First-principles data

compound & space group & case & method & remark & result \\
\hline
SrAgSi & I-4m2 & - & r2SCAN+D3(BJ) & - & electronic DOS in a window of about ±0.2 eV centered on the Fermi energy 0.593 states/eV per atom \\
SnSTe & I2_12_12_1 & -1% uniaxial strain along [100] & r2SCAN meta-GGA & - & average volume per atom 35 Å3/atom \\
Li4ZnAs2 & R-3m & - & GGA-PBEsol & - & frequency of the lowest Γ-point optical mode (negative values denote imaginary frequencies) 26.51 cm^-1; mean electronic dielectric constant ε_∞ 7.053; average lattice thermal conductivity at room temperature 3.901 W/m-K; κ_L perpendicular to c at room temperature 4.305 W/m-K; κ_L,c(300 K) 3.092 W/m-K; lattice thermal conductivity (κ_xx + κ_yy + κ_zz)/3 at room temperature with one isotope per element 3.949 W/m-K \\
Sr2AlVO6 & Fm-3m & - & DFT-LDA & - & compression modulus 198 GPa \\
SnSi3 & P3m1 & -3% uniaxial strain along [0001] & evGW@r2SCAN & - & computed E_g (direct) 0.643 eV \\
Cd3Zn5S8 & P3m1 & on the lattice of Mg3Zn5S8 & r2SCAN meta-GGA & - & computed bandgap 2.0 eV \\
Lu2S & P6_3mc & - & GGA-PBEsol & without LO-TO splitting & highest optical phonon frequency at Γ 304 cm^-1 \\
ScZrN2 & R-3m & - & PET-MAD-S 1.6 (machine-learned potential) & - & elastic modulus C44 168.0 GPa; Poisson's ratio (Hill) 0.202; speed of sound (longitudinal, polycrystalline) 8.513 km s⁻¹; isotropic aggregate V_S 5.200 km s⁻¹; θ_D from the mean sound velocity 752.8 K \\